| Formula | Symmetry | Case | Theory | Remark | Result | experiment |
|---|---|---|---|---|---|---|
| SrRuO3 | I4/mcm | +1% uniaxial strain along [001] | DFT-r2SCAN | - | a-axis lattice constant 5.498 Å; unit-cell edge length c 8.056 Å; D_calc 6.455 g/cc; ⟨d_NN⟩ 2.101 Å; shortest O nearest-neighbour distance 1.977 Å; longest O bond length in the first coordination shell 2.014 Å | unstrained SrRuO3 (orthorhombic perovskite, Pnma): density = 6518 kg/m³ |
| Si5CGe4 | I-4m2, tetragonal | +3.6% shear strain between [110] and [001] | DFT (LDA) | - | average DOS within approximately ±0.2 eV of the Fermi level 0.070 states/eV per atom | - |
| Sn2Hf | Cmcm, orthorhombic | -1.5% biaxial strain in the (001) plane | DFT (LDA) | - | average DOS within approximately ±0.2 eV of the Fermi level 0.383 states/eV per atom | - |
| La2ZnSiO6 | R-3, rhombohedral | - | EV93 | doubtful | directional harmonic mean hole mass ⟨1/m_h*⟩⁻¹ 1.419 m_0 | - |
| PbKSb | P63mc, hexagonal | - | PET-MAD-S 1.6+D3(BJ) (machine-learned potential) | without LO-TO splitting | highest-frequency Γ mode without LO–TO splitting 153 cm⁻¹ | - |
| GeSb2Se4 | R-3m, rhombohedral | - | DFT (LDA) | - | calculated energy gap 0.00 eV | - |
| Li2MgZnN2 | R3m | - | DFT-PBEsol | - | V/N 9.9 Å³ per atom | - |
| PdSe2F | C2221 | +2% uniaxial strain along [100] | PBEsol+DMFT | - | calculated energy gap 0.00 eV | - |